DFT results

DFT (PBE) predicts that GeSi₂ in No. 119 (+1% uniaxial strain along [001]) has an a of 3.919 Å, a lattice constant c of 16.80 Å, a volumetric mass density of 3.315 g/cm³, an average nearest-neighbor distance ⟨dNN⟩ of 2.401 Å, a minimum first-shell coordination distance d_min of Si of 2.384 Å and a longest Si bond length in the first coordination shell of 2.423 Å.

DFT (r2SCAN) predicts that Ag in Fm-3m has a density of states within about 0.2 eV of the Fermi energy of 0.262 states/eV per atom and an average electron speed at the Fermi level of 14.62 10⁵ m/s.

DFT (PBEsol) gives MgZrRuIn in P4mm (-1.5% uniaxial strain along [110]) a density of states within about 0.2 eV of the Fermi energy of 0.533 states/eV per atom, an average electron speed at the Fermi level of 4.104 10⁵ m/s, a strain energy Es of 1.945 meV atom⁻¹ and a uniaxial stress (tension positive) of -1.873 GPa.

rev-vdW-DF2 gives WMo₃S₃Te₅ in No. 6 (+1.6% biaxial strain in the (001) plane, other dimensions held) an average nearest-neighbor distance ⟨dNN⟩ of 2.553 Å, a minimum first-shell coordination distance d_min of Mo of 2.430 Å and a longest Mo bond length in the first coordination shell of 2.757 Å.

PET-OMAD-S (machine-learned potential) gives Al₄PAs₂Sb in No. 6 (-1.5% biaxial strain in the (010) plane) (remark: without LO-TO splitting) a maximum zone-center phonon frequency (no LO-TO splitting) of 424 cm⁻¹.

DFT (PBEsol) gives a sheet of Zr₃Cl₄F₂ (-0.75% uniaxial strain in its plane, at right angles to a shortest lattice vector) an average nearest-neighbor distance ⟨dNN⟩ of 2.387 Å, a thickness between the outermost atoms of 3.572 Å, a minimum first-shell coordination distance d_min of Cl of 2.572 Å, a longest Cl bond length in the first coordination shell of 2.585 Å and an in-plane lateral strain of 0.157 %.

DFT (PBE) predicts that Pb₂BiTaO₆ in No. 148 (-1% uniaxial strain along [11-20]) has a mean strain normal to the load axis of 0.376 %.

r2SCAN+D3(BJ) gives CuPt-ordered Ga₂PAs in No. 160 a V/N of 21.2 Å³/atom.

DFT (PBEsol) gives Ga2S2Te in I41md an a of 7.056 Å, a lattice constant c of 10.09 Å, a volumetric mass density of 4.381 g/cm³, an average nearest-neighbor distance ⟨dNN⟩ of 2.344 Å, a minimum first-shell coordination distance d_min of Ga of 2.289 Å and a longest Ga bond length in the first coordination shell of 2.561 Å.

GW (G₀W₀@PBE) predicts that HgMg3S2Se2 in P3m1 has a calculated band gap of 1.95 eV.

GFN1-xTB (tight binding) predicts that Sn₆GeSi₉ in No. 160 has a V/N of 26.1 Å³/atom.

HSE06@PBE gives a sheet of BiSbTe3 (-1.5% biaxial strain in its plane) (remark: doubtful: the step to a band edge, which was taken from another method's bands, may not hold here) an ionization energy of 5.03 eV.